Calculated properties

| Compound | Symmetry | Case | Theory | Shortest Br–Ru separation, defect charge +1 [angstrom] | off-center displacement of Br (charge state +1) [angstrom] | Shortest Br–Ru separation, defect charge 0 [angstrom] | off-center displacement of Br (charge state 0) [angstrom] |
|---|---|---|---|---|---|---|---|
| FeSi-type RuSi | P213 | Br on Si's site | HSE06 hybrid DFT | 2.35 | 0.12 | 2.35 | 0.17 |